Computed values

Within LAK on r2SCAN geometries, a Ga atom (neighbours O at 1.84, 1.84 and 1.88 Å; nearest metal Zn at 3.04 Å; 1.84 Å from the defect) with the most spin in its sphere at an O vacancy holding one H (charge 0; as H on metal; the missing O was bonded to 1 Ga and 2 Zn; nearest metals Ga at 1.8 Å, Zn at 1.9 Å, Zn at 2.1 Å, Zn at 2.8 Å and Zn at 3.8 Å) in underdense amorphous InGaZnO4 of density 5.24 g/cm³ (remark: a learned potential made the glass; it may ionize in a larger cell; this form is never the stable one in HSE06) is found to have a spin-up minus spin-down s-electron count in the atomic PAW sphere of 0.069 electrons, an α minus β p-electron population in the atom's PAW sphere of 0.067 electrons and a local d spin magnetization in the PAW sphere of 0.006 electrons.